DFT results

When a fluorite-type NiSi2(111) slab (12.4 Å film) is calculated with MACE-MPA-0 (machine-learned potential), the surface energy per unit area is 1.14 J m-2.
When the (001) surface of YInN2 (space group I41/amd) (11.6 Å film) is calculated with PET-MAD-S 1.6 (machine-learned potential), the surface energy per unit area is 1.15 J m-2.
We ran PET-OMat-S (machine-learned potential) on the (100) surface of PtNiGeSi (space group Pmn21) (7.0 Å film) and found that its surface energy per unit area is 1.27 J m-2.
When an ordered W0.5Mo0.5C(10-10) slab (space group P-3m1) (7.6 Å film) is calculated with PET-OMat-S (machine-learned potential), the surface energy per unit area is 2.22 J m-2.
We ran PBEsol on a GaAl2PAs2(100) slab (space group Imm2) (4.0 Å film) and found that its surface energy per unit area is 0.67 J m-2.
When the (001) surface of LiAlO2 (space group P41212) (6.3 Å film) is calculated with WC, the surface energy per unit area is 1.82 J m-2.
We ran PBEsol on a TiSiC2(11-20) slab (space group P63mc) (7.9 Å film) and found that its surface energy per unit area is 1.99 J m-2.
We ran PBEsol on a D022 Al3V(100) slab (9.4 Å film) (remark: doubtful: it includes the strain energy of another functional's geometry) and found that its surface energy per unit area is 2.08 J m-2.
When a SiO2(010) slab (space group Pna21) (14.1 Å film) is calculated with SevenNet-0 (machine-learned potential), the surface energy per unit area is 1.88 J m-2. In the lab, SiO2 (phase not stated) shows a mean surface energy of 0.287 J/m².
When an ordered Sc0.5Ga0.5N(11-20) slab (space group R-3m) (4.6 Å film) is calculated with PET-OMAD-S (machine-learned potential), the surface energy per unit area is 2.45 J m-2.
When a CoCuYP2(100) slab (space group I-4m2) (3.9 Å film) is calculated with LDA (remark: doubtful: it includes the strain energy of another functional's geometry), the surface energy per unit area is 1.55 J m-2.
We ran PET-OMat-S+D3(BJ) (machine-learned potential) on the (110) surface of cubic BAs (space group F-43m) (8.5 Å film) and found that its surface energy per unit area is 1.90 J m-2.